- zinc-blende ZnS in F-43m, Pd on Zn's site: DD-RSH-CAM nearest-neighbour Pd–S distance, charge state +1 2.35 Å, Δr(Pd) from the lattice site, q = +1 0.05 Å, nearest-neighbour Pd–S distance, charge state 0 2.37 Å, Δr(Pd) from the lattice site, q = 0 0.23 Å, nearest-neighbour Pd–S distance, charge state -1 2.39 Å, Δr(Pd) from the lattice site, q = -1 0.05 Å